DFT results

We ran r2SCAN+rVV10 on the reaction GaCl3(g) + NH2* → NH(GaCl2)* + HCl(g) (exchange with a surface group; the two bonds swap partners) at a surface In atom on otherwise clean InN(10-10) surface (with an H-terminated N neighbour, 1.61 nm² supercell) (remark: the surface rearranged as it relaxed) and found that its length of the new Ga-N bond in the product is 1.79 Å.